## Al3NiIr2Ti3 (P-62m, #189), neutral aluminum-on-titanium antisite defect (Al_Ti), 27-atom cell
HSE06 results
remark: doubtful: the average over energy may be far from the value at the Fermi level itself, and can even change the other way
average DOS within approximately ±0.4 eV of the Fermi level: 0.262 states/eV per atom

## AlB2P2As (Cmc21, #36), neutral missing phosphorus atom (V_P) (next to 2 B), 72-atom cell
HSE06+SOC results
remark: doubtful
computed largest gap near EF: 0.747 eV
computed occupied-unoccupied gap: 0.747 eV

## B2 VRu (Pm-3m), As substituting for V, 1 in 16
r²SCAN results
substitution energy E_sub: -1.0 eV

## BiAu(110) surface (Fm-3m, #225), 18.6 Å film
WC results
work function: 4.5 eV

## InGa3PAs3 (R3m), (11-20) surface, 4.0 Å film
PET-MAD-S 1.6+D3(BJ) (machine-learned potential) results
γ_surf: 0.6 J/m^2

## RhCaSi (P4/nmm, #129), indium-for-silicon substitution (In_Si), 1 in 8
r²SCAN results
substitution energy E_sub: 0.9 eV

## Ga6Y2La (P-31m, #162), neutral missing gallium atom (V_Ga), 27-atom cell
r²SCAN results
average outward breathing displacement of the defect's nearest neighbours: -0.182 Å
displacement d_max of the most displaced host atom: 0.276 Å

## AlCo2Mo(110) surface (Fm-3m, #225), 4.1 Å film
PBEsol results
remark: doubtful
average DOS within approximately ±0.2 eV of the Fermi level: 1.128 states/eV per atom

## Zn4RhZr5(110) surface (P4/mmm, #123), 4.7 Å film
HSE06 results
remark: doubtful: it includes the strain energy of another functional's geometry
γ_surf: 1.8 J/m^2

## niobium sesquioxide (C2/c, #15)
r²SCAN results
minimum nearest-neighbour distance: 2.063 Å

## Al2Ti3HfC2 (P3m1, #156)
HSE06 results
average DOS within approximately ±0.4 eV of the Fermi level: 0.266 states/eV per atom

## Zn4KP3 (R-3m, #166), gallium-for-zinc substitution (Ga_Zn) (4-fold site), 1 in 16
vdW-DF-cx results
remark: doubtful: it includes the strain energy of another functional's geometry
substitution energy E_sub: 0.2 eV